At the DFT-PBEsol level, the (100) surface of Ag2SnS2Te (space group Cmc2_1, #36) (film thickness 18.4 Å) shows a calculated band gap of 0.7 eV.

At the HISS level, Pt3PdCoNiSi6 (space group Pm, #6) shows an atomic volume of 13 A^3/atom.

According to DFT (LDA), MgHf2Pt4Zn (space group R-3m) has an electronic density of states near the Fermi level (within about 0.2 eV) of 0.498 states/eV per atom.

At the rVV10 level, the point defect Bi_{Te}^{0} (next to 2 Bi and 1 Sb) in Bi5SbS4Te5 (space group P1, #1) (30-atom host supercell, chemical potentials taken from the elemental phases) shows a formation energy of 0.6 eV.

According to DFT-PBEsol, the (100) surface of Pt4Pd3Sb (space group I4/mmm, #139) (film thickness 6.0 Å) has an electronic density of states near the Fermi level (within about 0.2 eV) of 1.104 states/eV per atom.

According to DFT-r2SCAN, the (11-20) surface of Zr3NbN4 (space group R-3m) (6.4 Å film) has a specific surface energy of 2.7 J/m^2.

At the DFT-PBEsol level, the (101) surface of Mn2AgAl3 (space group P4/mmm) (10.7 Å film) shows an E_vac − E_F of 4.1 eV.

At the DFT-HSE06 level, Ta3SiGe4 (space group P-43m, #215) (remark: doubtful: it includes the strain energy of another functional's geometry) shows a heat of formation of 0.9 eV per atom.